Within r2SCAN on r2SCAN+rVV10 geometries, a vacuum-separated ZrO2 (100) slab containing 6 cation planes and constructed from the antipolar orthorhombic structure (space group Pbca) (indexed with a = 10.1 Å, b = 5.3 Å, c = 5.1 Å, 2 × (O → 2 F) per 27 Å² surface cell on each side) (remark: not checked against measurements; the bare film is only metastable) is found to have a formation energy of the F-substituted slab from the clean slab and HF with loss of H2O, per O replaced by 2 F (negative if favourable) of -2.559 eV.